DFT results

a free-standing (001) film of 6 cation layers cut from polar orthorhombic (Pca21) HfO2, polar axis c, with 1 × (O replaced by 2 F) on each face per 26 Å² cell, faces named by its polarization as cut
functional: r²SCAN on r²SCAN+rVV10 geometries
remark: not checked against measurements; the film left that phase as it relaxed, and what it became depends on the search; rough, as the bare film leaves this phase
ΔE_rxn per O exchanged for 2 F (clean-slab reference, HF consumed, H2O formed, negative if favored): -2.861 eV

freestanding Hf0.5Zr0.5O2 membrane with (010) faces and 6 cation layers, derived from the antipolar orthorhombic Pbca polymorph, indexed with a = 10.0 Å, b = 5.2 Å, c = 5.1 Å, alternating Hf/Zr layers, coverage of 2 HF per 51 Å² surface cell on each side
functional: r²SCAN+rVV10
remark: not checked against measurements; the bare film is only metastable
mean HF uptake energy per molecule, relative to the adsorbate-free film (negative if downhill): -2.854 eV

Pca2_1 ZrO2 (001) slab in vacuum (6 cation layers), polar c axis, 1 H2O adsorbed on each surface per 27 Å² cell, surfaces labeled by the as-cut polarization
functional: r²SCAN+rVV10
remark: this method missed its lab check; the film left that phase as it relaxed, and what it became depends on the search; rough, as the bare film leaves this phase
mean H2O uptake energy per molecule, relative to the adsorbate-free film (negative if downhill): -1.805 eV